DFT results

compound, symmetry, case, functional, remark, result
antiperovskite Ca3SnO, No. 221, -, HSE, without LO-TO splitting, maximum zone-center phonon frequency (no LO-TO splitting) 290 cm^-1
CsKLi4LaAcAs4, No. 8, -, GGA-PBEsol, doubtful, CBM effective mass 0.55 mₑ
MgYAu2, No. 225, -, LDA, without LO-TO splitting, maximum zone-center phonon frequency (no LO-TO splitting) 219 cm^-1
Rb2PtSe2, No. 71, in the unit cell of Rb2PtS2, r²SCAN, -, mean nearest-neighbour distance 2.821 angstrom; average distance from the Se site to its 2 nearest neighbors 2.459 angstrom
LaRhSi2, No. 166, -, GGA-PBEsol, -, "product of resistivity and electron mean free path, averaged over directions 19.83 10⁻¹⁶ Ω m²; ab-plane ρ × λ 17.17 10⁻¹⁶ Ω m²; (ρλ)_c 28.72 10⁻¹⁶ Ω m²; Poisson's ratio (Hill) 0.330; longitudinal wave speed cL in a polycrystal 5.381 km/s; polycrystalline shear wave velocity 2.711 km/s"
ZrSiC2, No. 186, -, PET-OMat-S (machine-learned potential), -, minimum optical phonon frequency ω_min at the Γ point (imaginary modes negative) 52.88 cm^-1
BeZn5S4Se2, P3m1, -, MACE-MPA-0+D3(BJ) (machine-learned potential), -, bulk modulus K 78 GPa
MgZn3Hg2O6, Pm, -, r²SCAN, -, formation energy -1.38 eV atom⁻¹
W4SiC3, No. 42, -, PET-MAD-S 1.6 (machine-learned potential), -, formation energy 0.13 eV atom⁻¹
ZnRh3, P-6m2, -, rSCAN, -, electronic DOS in a window of about ±0.2 eV centered on the Fermi energy 1.154 states/eV per atom; Fermi-surface average of vF 3.382 10⁵ m/s
VRuCoSi3, No. 160, at p = 12 GPa, HSE, -, electronic DOS in a window of about ±0.2 eV centered on the Fermi energy 0.377 states/eV per atom
SnZn3SSe3, No. 25, -, SCAN0, -, calculated bandgap energy 1.77 eV